First-principles data

- step in which adsorbed C₂H₅ and adsorbed O react to give adsorbed CH₃CH and adsorbed OH on Mo(110): optB88-vdW//rev-vdW-DF2 (remark: not checked against measurements) reaction energy at infinite separation of the adsorbed species 0.79 eV
- AlCl₃* dissociation to AlCl₂* + Cl* at the (0001) surface of ruthenium: RPBE//rev-vdW-DF2 (remark: this method puts whole depositions too far uphill) reaction energy at infinite separation of the adsorbed species -0.29 eV
- SiHI₂* dissociation into SiHI* and I* on the Si-terminated C49-TiSi₂(021) surface (a < c < b): r²SCAN+rVV10//rev-vdW-DF2 (remark: not checked against measurements; the surface itself rearranges) reaction energy at infinite separation of the adsorbed species -0.71 eV
- reaction Al(Me-amd)(CH3)2* → Al(Me-amd)(CH3)* + CH3* on Cu(111), Me-amd: N,N'-dimethylacetamidinate: r²SCAN+rVV10//rev-vdW-DF2 (remark: this method puts whole depositions too far uphill) reaction energy at infinite separation of the adsorbed species -0.10 eV
- AlN(0001) with 3/4 ML NH₂ and 1/4 ML NH₃ on the top-layer Al atoms, reaction N-H* + HfCp2Cl2 → N-Hf(C5H5)2Cl* + HCl (HfCp2Cl2 = dichlorobis(cyclopentadienyl)hafnium), cell footprint 1.00 nm²: rev-vdW-DF2//r²SCAN+rVV10 (remark: not checked against measurements; crowded by its periodic images; the polar slab has an unscreened field) net reaction energy with reactants and products at infinite separation 1.59 eV
- NH₃(ads) → NH₂(ads) + H(ads) on Si-terminated NiSi₂(111): rev-vdW-DF2 (remark: not checked against measurements) reaction energy at infinite separation of the adsorbed species -0.27 eV
- step in which adsorbed NH₂ and adsorbed O react to give adsorbed NH and adsorbed OH on Al/Rh-terminated RhAl(110): optB88-vdW//rev-vdW-DF2 (remark: not checked against measurements) reaction energy at infinite separation of the adsorbed species 0.18 eV
- a-HfO₂ surface, no adsorbates, etch step SF4(g) → 2 F (each on 1 Hf) + SF2 (on 1 O) (SF4 breaking its S-F bond), simulation cell with a 1.19 nm² cross-section parallel to the surface: ωB97M-V//r²SCAN+rVV10 (remark: not checked against measurements; one patch of a glass that a learned potential made) reaction energy relative to the separated reactants -3.65 eV